Simulation summary

Q: What does PBEsol give for the (111) surface plane of W₃Ni (Pm3̄m, cubic) (4.5 Å slab)?
A: The surface energy is 3.08 J/m².

Q: What does PBE+D3 give for the (112̄0) surface plane of ordered Cd₀.₅Hg₀.₅Se₀.₅Te₀.₅ (R3m, rhombohedral) (4.5 Å slab) (remark: doubtful: it includes the strain energy of another functional's geometry)?
A: The surface energy is 0.28 J/m².

Task: estimate the r2SCAN result for the (112̄0) surface plane of ordered AlAs₀.₈Sb₀.₂ (R3m, rhombohedral) (8.2 Å slab) (remark: doubtful: it includes the strain energy of another functional's geometry).
Answer: surface energy 0.75 J/m²

Task: estimate the PBEsol result for the (111) surface plane of dibarium silicide (Fm3̄m, cubic) (4.6 Å slab) (remark: doubtful: it includes the strain energy of another functional's geometry).
Answer: surface energy 0.37 J/m²

Q: What does SevenNet-l3i5 (machine-learned potential) give for the (110) surface plane of CuAu-type NiPt (7.7 Å slab)?
A: The surface energy is 1.93 J/m².

Task: estimate the PET-MAD-S 1.6 (machine-learned potential) result for the (010) surface plane of ordered NbAs₀.₅P₀.₅ (Imm2, orthorhombic) (5.1 Å slab).
Answer: surface energy 2.58 J/m²

Q: What does PBEsol give for the (001) surface plane of HfSnSe₄ (I4₁/a, tetragonal) (10.3 Å slab)?
A: The surface energy is 0.49 J/m².

Task: estimate the PBE result for the (010) surface of Li2CuO2 (Immm) (5.5 Å film) (remark: doubtful: it includes the strain energy of another functional's geometry).
Answer: surface energy 0.62 J/m²

Task: estimate the PBEsol result for the (110) surface plane of L10 TiGa (15.7 Å slab).
Answer: surface energy 1.64 J/m²

Q: What does MACE-MPA-0 (machine-learned potential) give for the (101) surface plane of Rh₂Cu (I4/mcm, tetragonal) (7.3 Å slab)?
A: The surface energy is 1.17 J/m².

Task: estimate the PBE result for the (110) surface of TiMoFe2 (P4/mmm) (6.3 Å film).
Answer: surface energy 2.38 J/m²

Q: What does PBE give for the (010) surface plane of FeAsCl (Pmn2₁, orthorhombic) (11.4 Å slab) (remark: doubtful: it includes the strain energy of another functional's geometry)?
A: The surface energy is 1.55 J/m².

Task: estimate the r2SCAN result for the (001) surface plane of rutile-type silicon dioxide (5.3 Å slab).
Answer: surface energy 1.01 J/m²
In the lab, SiO2 (amorphous) shows a mean surface energy of 0.27 J/m² (surface enthalpy).

Task: estimate the EAM (force field) result for the (100) surface plane of FeCoNi (I4mm, tetragonal) (4.9 Å slab).
Answer: surface energy 2.00 J/m²

Task: estimate the SevenNet-l3i5 (machine-learned potential) result for the (110) surface plane of ordered Mg₀.₇₅Zn₀.₂₅O (P4/mmm, tetragonal) (8.5 Å slab).
Answer: surface energy 0.77 J/m²

Q: What does LDA give for the (010) surface plane of TiMo (Cmme, orthorhombic) (9.1 Å slab)?
A: The surface energy is 2.50 J/m².

Task: estimate the RPBE result for the (112̄0) surface plane of zinc silicon nitride (P3m1, trigonal) (4.6 Å slab) (remark: doubtful: it includes the strain energy of another functional's geometry).
Answer: surface energy 1.21 J/m²

Q: What does PBEsol give for the (101) surface plane of RbAu₄In₂ (I4/mcm, tetragonal) (9.1 Å slab)?
A: The surface energy is 0.66 J/m².

Task: estimate the PBEsol result for the (112̄0) surface plane of ScAuGe (P6₃mc, hexagonal) (8.7 Å slab) (remark: doubtful: it includes the strain energy of another functional's geometry).
Answer: surface energy 1.48 J/m²

Q: What does PET-OMAD-S (machine-learned potential) give for the (110) surface plane of D03 Mg₃La (7.9 Å slab)?
A: The surface energy is 0.68 J/m².

Task: estimate the LDA result for the (101̄0) surface plane of wurtzite cadmium(II) sulfide (P6₃mc, hexagonal) (14.3 Å slab) (remark: doubtful: it includes the strain energy of another functional's geometry).
Answer: surface energy 0.47 J/m²

Task: estimate the r2SCAN+rVV10 result for the (010) surface plane of PtNiGeSi (P2₁/m, monoclinic) (3.5 Å slab).
Answer: surface energy 1.39 J/m²

Task: estimate the PBE result for the (100) surface of Al3As2Sb (Imm2) (4.1 Å film) (remark: doubtful: it includes the strain energy of another functional's geometry).
Answer: surface energy 0.54 J/m²

Task: estimate the PBE result for the (0001) surface of Li3Bi (P63/mmc) (4.3 Å film).
Answer: surface energy 0.36 J/m²